DFT results

[HSE06, with the vacuum from r2SCAN] monoclinic AlS2Tl(20-1) surface [C2/m]: ionisation energy by HSE06 at the most stable face = 6.34 eV, electron affinity by HSE06 = 3.03 eV
[HSE06, with the vacuum from r2SCAN+rVV10] hexagonal BO3Tl(10-12) surface [P6_322]: ionisation energy by HSE06 at the most stable face = 7.47 eV, electron affinity by HSE06 = 5.46 eV
[HSE06, with the vacuum from r2SCAN+rVV10] orthorhombic zirconium nitride fluoride(001) surface [Pmmn]: ionisation energy by HSE06 at the most stable face = 6.38 eV, electron affinity by HSE06 = 3.19 eV
[HSE06, with the vacuum from r2SCAN+rVV10] tetragonal yttrium oxyiodide(001) surface [P4/nmm]: ionisation energy by HSE06 at the most stable face = 6.81 eV, electron affinity by HSE06 = 2.41 eV
[HSE06, with the vacuum from r2SCAN+rVV10] defect chalcopyrite CdGa2S4 [I-4], (100) surface: ionisation energy by HSE06 at the most stable face = 7.91 eV, electron affinity by HSE06 = 4.54 eV
[HSE06, with the vacuum from r2SCAN+rVV10] monoclinic F18O19Pb4Sc16(100) surface [C2]: ionisation energy by HSE06 at the most stable face = 5.18 eV, electron affinity by HSE06 = 1.38 eV
[HSE06, with the vacuum from r2SCAN+rVV10] trigonal KLiPRb(0001) surface [P-3m1]: ionisation energy by HSE06 at the most stable face = 1.57 eV, electron affinity by HSE06 = 0.36 eV
[HSE06, with the vacuum from r2SCAN] rhombohedral AgAuO4Sc2(10-14) surface [R-3m]: ionisation energy by HSE06 at the most stable face = 5.16 eV, electron affinity by HSE06 = 2.50 eV
[HSE06, with the vacuum from r2SCAN+rVV10] spinel CdSc2Se4(100) surface: ionisation energy by HSE06 at the most stable face = 6.03 eV, electron affinity by HSE06 = 4.72 eV
[HSE06, with the vacuum from r2SCAN+rVV10] orthorhombic AgK2P(100) surface [Cmcm]: ionisation energy by HSE06 at the most stable face = 2.23 eV, electron affinity by HSE06 = 0.40 eV
[HSE06, with the vacuum from r2SCAN+rVV10] monoclinic CuKPRb(10-1) surface [P2_1/m]: ionisation energy by HSE06 at the most stable face = 1.57 eV, electron affinity by HSE06 = -0.28 eV
[HSE06, with the vacuum from r2SCAN+rVV10] defect chalcopyrite CdGa2Se4 [I-4], (100) surface: ionisation energy by HSE06 at the most stable face = 7.00 eV, electron affinity by HSE06 = 4.51 eV
[HSE06, with the vacuum from r2SCAN+rVV10] orthorhombic ILaO3Pb2(001) surface [Pmma]: ionisation energy by HSE06 at the most stable face = 4.74 eV, electron affinity by HSE06 = 1.63 eV
[HSE06, with the vacuum from r2SCAN] delafossite copper scandium oxide(01-12) surface [R-3m]: ionisation energy by HSE06 at the most stable face = 5.52 eV, electron affinity by HSE06 = 1.88 eV